Calculated properties

* crystalline Mo₃VC₄ electrode on a-ZrO₂, with 4.5 O/nm² at the interface: r²SCAN (remark: a learned potential made the glass; this method failed its lab check) metal gate effective work function 4.263 eV
* YB12 on α-Ga2O3(11-20): r2SCAN with HSE06 band edges (remark: this method failed its lab check) φ_Bn -0.57 eV, φ_Bp 5.19 eV
* P63/mmc Mg(0001) on I-42d CuGaTe2(103): r2SCAN+rVV10 with HSE06 band edges (remark: this method failed a lab check: a barrier's change between two metals on one substrate) φ_Bn 0.77 eV, φ_Bp 0.43 eV
* cubic ZnS(100) grown on orthorhombic SrBi₂Ta₂O₉(100): r2SCAN+rVV10 with HSE06 band edges valence-band edge of ZnS above that of SrBi₂Ta₂O₉ 1.39 eV, conduction-band edge of ZnS above that of SrBi₂Ta₂O₉ 1.06 eV
* YPd₃/InAlAs₂(001) stack: r²SCAN interfacial energy 0.43 J m-2
* vertical W₀.₂₅Mo₀.₇₅Se₂/WSTe heterostructure of monolayers: HSE06 with r2SCAN's spin-orbit shift calculated band gap of WSTe 1.649 eV, calculated band gap of W0.25Mo0.75Se2 1.776 eV
* polar orthorhombic ZrO₂(100) grown on SiO₂(110) (I-42d): r2SCAN+rVV10 with HSE06 band edges valence-band edge of ZrO₂ above that of SiO₂ 1.49 eV, conduction-band edge of ZrO₂ above that of SiO₂ -0.84 eV
* RuB₂/BeTe(001) stack: r²SCAN interfacial energy 1.73 J m-2
* SiO₂/Si(111):H_i, graded interface, areal density 1.95 × 10¹⁴ cm⁻²: r²SCAN (remark: another sort of site lies lower; energies inside the oxide are probably several eV too high; an idealized interface; this method failed its lab check) ΔE (main interface site → interstitial site in Si interior) 0.15 eV, energy of an interstitial at the interface relative to the main interface site 0.00 eV, energy difference between the O-substitutional interface site and the main interface site (former minus latter) -0.76 eV, ΔE (main interface site → interstitial site in bulk SiO₂) 0.70 eV, energy at the O site in bulk SiO₂ relative to the main interface site 0.62 eV
* P-6m2 MoC(10-11) on P-421m BaSe3(101): r2SCAN+rVV10 shortest nearest-neighbour distance across the interface 2.47 Å, dipole potential step across the interface -0.24 eV
* hexagonal TaB₂(0001) on 6H SiC(0001)B: r2SCAN+rVV10 (remark: this method failed a lab check: work of separation) ideal work of separation (W_sep) 5.32 J m-2
* vertical PtSeS/BiOBr heterostructure of monolayers: r2SCAN+rVV10 with HSE06 band edges (remark: this method failed a lab check: barrier for holes) valence-band edge of BiOBr above that of PtSeS -1.192 eV
* 4H-SiC/a-B₀.₅Si₀.₅O₀.₇N₀.₇ interface: r2SCAN with hybrid band edges (remark: a learned potential made the glass) VBO (barrier for holes) 0.742 eV
* NbO/InP(001) stack: r²SCAN interfacial energy -0.35 J m-2
* MgAl2S4 on HfNBr: r2SCAN+rVV10 interface binding energy 13.02 meV/Å², interlayer distance 3.665 Å, interlayer dipole step 0.002 eV
* Al in place of Si at the interface of SiO2 on Si(001), rough model, 1.69×10¹⁴ per cm²: HSE06 (remark: a nearly equal site gives another shift; includes band bending; an idealized interface; this method failed its lab check) upward shift of the SiO₂ band edges relative to silicon caused by the dopant 0.46 eV
* β-Al1.5In0.25Ga0.25O3/β-Al0.5In0.25Ga1.25O3 on β-Al1.25In0.25Ga0.5O3(−201): a dielectric-dependent hybrid+SOC (remark: this method failed a lab check: barrier for holes) valence-band edge of β-Al₁.₅In₀.₂₅Ga₀.₂₅O₃ above that of β-Al₀.₅In₀.₂₅Ga₁.₂₅O₃ -0.340 eV
* PtGa₂/α-Ga₂O₃(0001) stack: r²SCAN interfacial energy 1.24 J m-2
* crystalline IrRe electrode on a-Al₂O₃, with 7 O/nm² at the interface: r²SCAN (remark: a learned potential made the glass) work function Φ of the detached electrode 6.128 eV, work of separation W_sep without relaxation 1.396 J m-2
* α-FeSi₂/CdSe(000-1) stack: r²SCAN interfacial energy 1.63 J m-2
* Zr₃Ni electrode on a-SiO₂: r2SCAN with HSE06 band edges (remark: a learned potential made the glass; doubtful) φ_Bp 5.752 eV
* orthorhombic Ag₃Sn(001) on D019 Ti₃Al(10-10): r2SCAN+rVV10 ideal work of separation (W_sep) 3.21 J m-2, shortest nearest-neighbour distance across the interface 2.66 Å, ΔΦ (Ag₃Sn relative to Ti₃Al) 1.00 eV
* monoclinic LaTaO₄(001) on cubic GaSb(110): r2SCAN+rVV10 ideal work of separation (W_sep) 0.46 J m-2, shortest nearest-neighbour distance across the interface 1.89 Å, dipole potential step across the interface -1.19 eV
* largely disordered La electrode on a-Al₂O₃, with 2 O/nm² at the interface: r2SCAN with HSE06 band edges (remark: a learned potential made the glass; doubtful) φ_Bp 5.089 eV
* ZnS₀.₀₆₂₅Se₀.₈₇₅Te₀.₀₆₂₅/ZnSe heterojunction on a (001) GaAs substrate: HSE06+SOC conduction-band edge of ZnSe above that of ZnS₀.₀₆₂₅Se₀.₈₇₅Te₀.₀₆₂₅ -0.007 eV, valence-band edge of ZnS₀.₀₆₂₅Se₀.₈₇₅Te₀.₀₆₂₅ above that of ZnSe 0.117 eV, calculated band gap of ZnS₀.₀₆₂₅Se₀.₈₇₅Te₀.₀₆₂₅ 2.209 eV, calculated band gap of ZnSe 2.318 eV
* Mo₂C(101)–Ce(111) interface: r2SCAN+rVV10 interfacial distance 2.02 Å
* P213 FeSi(100) on P42/mnm FeGa3(001): r2SCAN+rVV10 with HSE06 band edges valence-band edge of FeSi above that of FeGa₃ -0.03 eV, conduction-band edge of FeSi above that of FeGa₃ 0.51 eV
* SiO₂(amorphous)/HfO₂(largely crystalline) with a layer of 75% Li–25% Mo mixed oxide: r2SCAN with HSE06's opening (remark: a learned potential made the glass) calculated slab band gap 3.450 eV
* β-Ga₂O₃/β-AlGaO₃ heterojunction on a (−201) β-Al₀.₂₅Ga₁.₇₅O₃ substrate: a dielectric-dependent hybrid+SOC conduction-band edge of β-AlGaO₃ above that of β-Ga₂O₃ 0.856 eV, calculated band gap of β-Ga₂O₃ 5.118 eV, calculated band gap of β-AlGaO₃ 6.143 eV
* Pm-3m ScPd3(100) on P-43m Cu3NbSe4(100): r2SCAN+rVV10 (remark: this method failed a lab check: work of separation) ideal work of separation (W_sep) 1.68 J m-2
* largely disordered CdPt electrode on a-ZrO₂, with 4.5 O/nm² at the interface: r²SCAN (remark: a learned potential made the glass) work function Φ of the detached electrode 5.231 eV
* cubic LaPt₂(100)/cubic Cu₃TaSe₄(100) Schottky contact: r2SCAN+rVV10 with HSE06 band edges (remark: this method failed a lab check: a barrier's change between two metals on one substrate) φ_Bn 0.47 eV, φ_Bp 1.92 eV